Calculated properties

When the reaction MoCl5 → MoCl5* (between the inhibitors) at a full inhibitor layer of ethanol (bound by EtOH → C2H5O* + ½ H2; 5.4 per nm²) on bare cobalt(0001) (A = 1.47 nm², P = 10 Pa) is calculated with transition-state theory on r2SCAN+rVV10 (remark: not checked against measurements; from a constrained structure, not a true saddle; the inhibitors move aside, over an unknown barrier; the top may be a constrained point on the way into the layer; with estimated vibrations), the log10 kr (reverse reaction, kr in s⁻¹) at 400 °C is 3.7.
When the reaction Hf(NO3)4 → HfN4O12* (with its ring open) at a full inhibitor layer of aniline (bound by aniline → C6H6N* + ½ H2; 2.7 per nm²) on bare tungsten(110) (A = 1.48 nm², P = 10 Pa) is calculated with transition-state theory on rev-vdW-DF2//r2SCAN+rVV10 (remark: not checked against measurements; from a constrained structure, not a true saddle; the inhibitors move aside, over an unknown barrier; with estimated vibrations), the log10 kr (reverse reaction, kr in s⁻¹) at 250 °C is -8.2 and the log10 of the reactive sticking probability at 250 °C is 0.0.
When the reaction 2 PC4H10O3* → PC4H10O2* + PC4H9O3* + HO* at a full inhibitor layer of butylphosphonic acid (bound by BuPO3H2 → PC4H10O3* + ½ H2; 5.6 per nm²) on clean (100)-oriented TiN surface (1.78 nm² surface unit cell) is calculated with transition-state theory on optB88-vdW//r2SCAN+rVV10 (remark: r2SCAN+rVV10 missed its lab check on layers' densities and losses; other bonds change too; the products may lie far above their lowest places; with estimated vibrations), the log10 kr (reverse reaction, kr in s⁻¹) at 250 °C is 11.8.
When the reaction O-H* + MoCl5 → O-MoCl4* + HCl on hydroxylated rutile-type SnO2(110) with 4.7 μ1-OH and 4.7 μ2-OH per nm² (A = 1.29 nm², P = 10 Pa) is calculated with transition-state theory on rev-vdW-DF2//r2SCAN+rVV10 (remark: this method missed its lab check on sticking probabilities; other bonds change too; sensitive to the slab's thickness; the saddle may be that of another motion), the log10 kr (reverse reaction, kr in s⁻¹) at 250 °C is 9.8 and the log10 of the reactive sticking probability at 250 °C is 0.0.
We ran transition-state theory on optB88-vdW//r2SCAN+rVV10 on the reaction Mo(PhEt)2 → Mo(PhEt)* + PhEt (Mo(PhEt)2 = bis(ethylbenzene)molybdenum) on OH-terminated 4H-SiC(0001) (one OH per surface Si atom) (A = 0.98 nm², P = 10 Pa) (remark: r2SCAN+rVV10 missed its lab check on sticking probabilities; a lower path may exist; crowded by its periodic images; on the hexagonally stacked one of this polytype's two terraces; the path was followed in a higher electronic state; the saddle covers only part of the step; the saddle may be that of another motion) and found that its log10 kr (reverse reaction, kr in s⁻¹) at 250 °C is 3.3 and its log10 of the reactive sticking probability at 250 °C is -16.1.
We ran transition-state theory on r2SCAN+rVV10 on the reaction Mo(CO)6 → Mo(CO)5* + CO* on CoSi2(111) terminating in a Si-Co-Si sandwich layer, without adsorbates (A = 1.10 nm², P = 10 Pa) (remark: this method missed its lab check on sticking probabilities; a higher saddle may lie on the way; a lower, reacted state exists; other bonds change too) and found that its log10 kr (reverse reaction, kr in s⁻¹) at 250 °C is 2.0.
When the reaction MoCl5 → MoCl4* + Cl* at a full inhibitor layer of phenylphosphonic acid (bound by PhPO3H2 → PC6H6O3* + ½ H2; 2.0 per nm²) on bare Mo(110) (1.54 nm² cell, gas at 10 Pa) is calculated with transition-state theory on rev-vdW-DF2//r2SCAN+rVV10 (remark: not checked against measurements; each molecule is taken to wait as the bound ion; from a constrained structure, not a true saddle; other bonds change too; the inhibitors move aside, over an unknown barrier; with estimated vibrations), the log10 kr (reverse reaction, kr in s⁻¹) at 400 °C is -3.4.
We ran transition-state theory on ωB97M-V//r2SCAN+rVV10 on the reaction Hf(NEtMe)4 → HfC12H32N4(H)* (in which the surface's O-H bond parts, with what it took from the surface in brackets; Hf(NEtMe)4 = tetrakis(ethylmethylamido)hafnium) at a full inhibitor layer of aniline (bound by aniline + OH* → C6H6N* + H2O; 4.2 per nm²), less one molecule per cell, on amorphous HfO2 with 6.7 OH/nm² (A = 1.19 nm², P = 10 Pa) (remark: not checked against measurements; one patch of a glass that a learned potential made; with estimated vibrations) and found that its log10 kr (reverse reaction, kr in s⁻¹) at 250 °C is 9.1.
When the reaction Mo(NMe2)3* + H2 → MoH(NMe2)2* + HNMe2 (with further changes of bonds) on hydroxylated monoclinic ZrO2(-111), with 4.5 bridging OH per nm², carrying the product of O-H* + Mo(NMe2)4 → O-Mo(NMe2)3* + HNMe2 (A = 1.33 nm², P = 10 Pa) is calculated with transition-state theory on ωB97M-V//r2SCAN+rVV10 (remark: not checked against measurements; a barrierless path may exist; a structure isn't fully relaxed; the precursor's own reaction is doubtful), the log10 kr (reverse reaction, kr in s⁻¹) at 250 °C is 6.1.
We ran transition-state theory on optB88-vdW//r2SCAN+rVV10 on the reaction Ru(tmm)(CO)3 → Ru(tmm)(CO)2* + CO* (Ru(tmm)(CO)3 = tricarbonyl(trimethylenemethane)ruthenium) at a full inhibitor layer of (3-aminopropyl)triethoxysilane (bound by APTES → SiC9H22NO3* + ½ H2; 1.3 per nm²), less one molecule per cell, on bare ruthenium(0001) (A = 1.57 nm², P = 10 Pa) (remark: not checked against measurements; from a constrained structure, not a true saddle; with estimated vibrations) and found that its log10 kr (reverse reaction, kr in s⁻¹) at 250 °C is 11.4 and its log10 of the reactive sticking probability at 250 °C is 0.0.
We ran transition-state theory on r2SCAN+rVV10 on the reaction RuO4 → RuO3* + O* (opening one of the surface's Si-Si bonds, with one of its O inserted into a bond of the surface) on Si(100)-(2×1):Cl with one Cl per dimer atom (A = 1.18 nm², P = 10 Pa) (remark: this method missed its lab check on sticking probabilities; a higher saddle may lie on the way; a lower, reacted state exists; a structure isn't fully relaxed; the product isn't quite the equation's) and found that its log10 kr (reverse reaction, kr in s⁻¹) at 250 °C is 8.0.
When the reaction C5H14NSi* → CH2* + C4H12NSi* at a full inhibitor layer of (dimethylamino)trimethylsilane (bound by SiMe3(NMe2) → SiC5H14N* + ½ H2; 2.0 per nm²) on bare rhodium(111) (0.99 nm² surface unit cell) is calculated with transition-state theory on optB88-vdW//r2SCAN+rVV10 (remark: r2SCAN+rVV10 missed its lab check on layers' densities and losses; its electronic state is in doubt; r2SCAN+rVV10's magnetism here may be an artefact; the products may lie far above their lowest places; with estimated vibrations), the log10 kr (reverse reaction, kr in s⁻¹) at 250 °C is 7.8.
We ran transition-state theory on optB88-vdW//r2SCAN+rVV10 on the reaction O-H* + Y(MeCp)3 → O-Y(MeCp)2* + MeCpH (Y(MeCp)3 = tris(methylcyclopentadienyl)yttrium) at a full inhibitor layer of (dimethylamino)trimethylsilane (bound by SiMe3(NMe2) + H* → SiC3H9* + C2H7N; 2.8 per nm²) on amorphous SiO2 with 4.1 OH/nm² (A = 1.45 nm², P = 10 Pa) (remark: not checked against measurements; a product has no bond to the surface, and might desorb; a spectator ligand has slipped on or left its metal; one patch of a glass that a learned potential made; other bonds change too; the slab has a lower form; with estimated vibrations) and found that its log10 kr (reverse reaction, kr in s⁻¹) at 250 °C is 6.6.
When the reaction Mo(C6H6)2 → Mo(C6H6)* + C6H6* on distorted cubic TaN(100), bare (A = 1.54 nm², P = 10 Pa) is calculated with transition-state theory on optB88-vdW//r2SCAN+rVV10 (remark: r2SCAN+rVV10 missed its lab check on sticking probabilities; a lower, reacted state exists; from a constrained structure, not a true saddle; the ideal slab's distortion is peculiar to this cell; with estimated vibrations), the log10 kr (reverse reaction, kr in s⁻¹) at 250 °C is -13.1.
We ran transition-state theory on rev-vdW-DF2//r2SCAN+rVV10 on the reaction O-H* + HfCl4 → O-HfCl3* + HCl at a full inhibitor layer of pyridine (bound by pyridine → C5H4N* + H*; 2.0 per nm²) on a-MoO3 with 4.1 OH/nm² (Mo native oxide model) (A = 1.46 nm², P = 10 Pa) (remark: not checked against measurements; a structure isn't fully relaxed; from a constrained structure, not a true saddle; its electronic state is in doubt; one patch of a glass that a learned potential made; with estimated vibrations) and found that its log10 kr (reverse reaction, kr in s⁻¹) at 250 °C is 9.4.
We ran transition-state theory on rev-vdW-DF2//r2SCAN+rVV10 on the reaction MoO2Cl2 → MoO2Cl* + Cl* at a full inhibitor layer of pyridine (bound by pyridine → C5H4N* + ½ H2; 4.2 per nm²) on bare platinum(111) (A = 1.67 nm², P = 10 Pa) (remark: not checked against measurements; from a constrained structure, not a true saddle; the inhibitors move aside, over an unknown barrier; the top may be a constrained point on the way into the layer; with estimated vibrations) and found that its log10 kr (reverse reaction, kr in s⁻¹) at 400 °C is 9.4.
We ran transition-state theory on r2SCAN+rVV10 on the reaction [C4H9S]* + MoCl5 → Cl* + [C4H9S]MoCl4 at a full inhibitor layer of butanethiol (bound by BuSH + OH* → C4H9S* + H2O; 5.7 per nm²) on wurtzite CoO(0001) with 5.7 bridging OH per nm² (a model of cobalt's native oxide) (1.40 nm² cell, gas at 10 Pa) (remark: not checked against measurements; from a constrained structure, not a true saddle; in the adsorbed product the ligand only bridges to the surface; its electronic state is in doubt; other bonds change too; the top may be a constrained point on the way into the layer; with estimated vibrations) and found that its log10 kr (reverse reaction, kr in s⁻¹) at 400 °C is 7.0.
We ran transition-state theory on r2SCAN+rVV10 on the reaction [C5H7O2]* + HfCp(OMe)3 → OMe* + [C5H7O2]Hf(C5H5)(OMe)2* (HfCp(OMe)3 = (cyclopentadienyl)trimethoxohafnium) at a full inhibitor layer of acetylacetone (enol) (bound by Hacac → C5H7O2* + ½ H2; 2.7 per nm²) on bare copper(111) (A = 1.48 nm², P = 10 Pa) (remark: not checked against measurements; a higher saddle may lie on the way; a product has no bond to the surface, and might desorb; an unconfirmed saddle; with estimated vibrations) and found that its log10 kr (reverse reaction, kr in s⁻¹) at 250 °C is 1.1.
We ran transition-state theory on rev-vdW-DF2//r2SCAN+rVV10 on the reaction Ru(dmbd)(CO)3 → C9H9O3Ru* + H* (by C-H scission; Ru(dmbd)(CO)3 = tricarbonyl(2,3-dimethylbutadiene)ruthenium) on bare NiSi(010) slab cut from the Pnma cell with b as its shortest edge (A = 1.13 nm², P = 10 Pa) (remark: this method missed its lab check on sticking probabilities; a lower path may exist; a lower, reacted state exists; the slab has a lower form) and found that its log10 kr (reverse reaction, kr in s⁻¹) at 250 °C is 3.9 and its log10 of the reactive sticking probability at 250 °C is -1.7.
We ran transition-state theory on r2SCAN+rVV10 on the reaction NH2* + HexSH → C6H13S* + NH3 (HexSH = hexanethiol) on amorphous Si3N4 with 4.3 NH2 and 4.3 NH per nm² (1.16 nm² cell, gas at 10 Pa) (remark: this method missed its lab check on sticking probabilities; its edge-sharing tetrahedra may be unusually reactive; one patch of a glass that a learned potential made; the slab has a lower form) and found that its log10 kr (reverse reaction, kr in s⁻¹) at 250 °C is 1.1.
We ran transition-state theory on r2SCAN+rVV10 on the reaction F* + MoCl5 → Cl* + MoFCl4 on amorphous Al2O3 with a surface F density of 7.2 nm⁻² (A = 1.11 nm², P = 10 Pa) (remark: this method missed its lab check on sticking probabilities; one patch of a glass that a learned potential made; other bonds change too; the slab has a lower form; with estimated vibrations) and found that its log10 kr (reverse reaction, kr in s⁻¹) at 250 °C is 8.8.
We ran transition-state theory on optB88-vdW//r2SCAN+rVV10 on the reaction C3H9Si* → CH3* + C2H6Si* at a full inhibitor layer of (dimethylamino)trimethylsilane (bound by SiMe3(NMe2) → SiC3H9* + C2H6N*; 1.3 per nm²) on clean (001) surface of C54-TiSi2 (1.57 nm² surface unit cell) (remark: r2SCAN+rVV10 missed its lab check on layers' densities and losses; the products may lie far above their lowest places; the slab has a lower form; with estimated vibrations) and found that its log10 kr (reverse reaction, kr in s⁻¹) at 250 °C is 8.2.
We ran transition-state theory on HSE06-D3(BJ)//r2SCAN+rVV10 on the reaction [C4H9S]* + MoCl5 → Cl* + [C4H9S]MoCl4 at a full inhibitor layer of butanethiol (bound by BuSH + OH* → C4H9S* + H2O; 5.6 per nm²) on OH-covered Cu2O(100) (5.6 bridging OH per nm²), a model for native Cu oxide (A = 1.43 nm², P = 10 Pa) (remark: not checked against measurements; a higher saddle may lie on the way; a surface atom is drawn up, over an unknown barrier; from a constrained structure, not a true saddle; includes a rearrangement of the surface; its electronic state is in doubt; other bonds change too; the top may be a constrained point on the way into the layer; with estimated vibrations) and found that its log10 kr (reverse reaction, kr in s⁻¹) at 400 °C is 4.2.
When the reaction Ru(tmm)(CO)3 → C7H5O3Ru* + H* (by C-H scission, on the surface's metal atoms; Ru(tmm)(CO)3 = tricarbonyl(trimethylenemethane)ruthenium) on bare tetragonal W2N(001), β-Mo2N-type (A = 1.46 nm², P = 10 Pa) is calculated with transition-state theory on rev-vdW-DF2//r2SCAN+rVV10 (remark: this method missed its lab check on sticking probabilities; its electronic state is in doubt; the slab has a lower form), the log10 kr (reverse reaction, kr in s⁻¹) at 250 °C is 5.8 and the log10 of the reactive sticking probability at 250 °C is 0.0.